Calculations on rhombohedral HgAl4As4S (R3m) with r²SCAN yield a ΔEf of -0.58 eV/atom. With PET-OMAD-S (machine-learned potential), we obtain for tetragonal Ta5Cu3 (P4/mmm) a ΔEf of 0.07 eV/atom. With r²SCAN, we obtain for rhombohedral Fe3N2 (R-3c) a ΔEf of 0.35 eV/atom. Calculations on monoclinic Hg2InAlCl4 (Cm) with GGA-PBEsol yield a ΔEf of -0.96 eV/atom. Calculations on cubic NbPt2 (Fd-3m) with revTPSS (remark: doubtful: it includes the strain energy of another functional's geometry) yield a ΔEf of -0.29 eV/atom. Calculations on Hf2CrSi2 (C2/m) with PET-OMat-S (machine-learned potential) yield a ΔEf of -0.63 eV/atom. Calculations on orthorhombic Ta2AuAg (Pmma) with GGA-PBEsol yield a ΔEf of 0.07 eV/atom. With r²SCAN, we obtain for Ga3Al5N7Sb (P3m1) a ΔEf of -1.12 eV/atom. With GGA-PBEsol, we obtain for Sn7S5SeTe (R3m) a ΔEf of -0.42 eV/atom. Calculations on rhombohedral Ca3In4O9 (R32) with LAK (remark: doubtful: it includes the strain energy of another functional's geometry) yield a ΔEf of -2.38 eV/atom. With vdW-DF3-opt2, we obtain for monoclinic LiAg2VS3Se (Cm) a ΔEf of -0.65 eV/atom. Calculations on tetragonal Ge2Si (I4/mmm) with RPA@PBEsol (remark: doubtful: it includes the strain energy of another functional's geometry) yield a ΔEf of 0.55 eV/atom. Calculations on YNaO2 (P63/mmc) with MACE-MPA-0 (machine-learned potential) yield a ΔEf of -2.73 eV/atom. Calculations on monoclinic CaTiF5 (C2/c) with N12 yield a ΔEf of -3.65 eV/atom. Calculations on rhombohedral CsBrF2 (R-3m) with RPA@r2SCAN yield a ΔEf of -1.86 eV/atom. With r²SCAN, we obtain for rhombohedral KAlSnPbO6 (R3) a ΔEf of -1.89 eV/atom. Calculations on tetragonal Fe3GeO4 (I-42m) with GGA-PBEsol (remark: not the ground state) yield a ΔEf of -0.80 eV/atom. Calculations on HfTaW2Si4 (Pmmm) with GGA-PBEsol yield a ΔEf of -0.15 eV/atom. Calculations on Mg2LaRh (Cmcm) with HSE (remark: doubtful: it includes the strain energy of another functional's geometry) yield a ΔEf of -0.57 eV/atom. Calculations on rhombohedral BaAl2PbO6 (R-3) with HSE yield a ΔEf of -2.40 eV/atom. With PET-OMat-S (machine-learned potential), we obtain for tetragonal LiFeS2 (I-42d) a ΔEf of -0.65 eV/atom. With DFT-LDA, we obtain for tetragonal Rb2TeO2F4 (I4/m) (remark: doubtful: it includes the strain energy of another functional's geometry) a ΔEf of -2.30 eV/atom. Calculations on CrSe (P63/mmc) with DFT-LDA yield a ΔEf of -0.15 eV/atom. With TM, we obtain for tetragonal CrPd5Te (P4/mmm) (remark: doubtful: it includes the strain energy of another functional's geometry) a ΔEf of -0.15 eV/atom.